- RbGa3O5 (P212121, orthorhombic): derived from the study of a defect (r2SCAN, against HSE06's band edges), and from the study of self-trapping (r2SCAN, with the carrier's self-interaction removed) energy change on substituting a proton for a hole -1.55 eV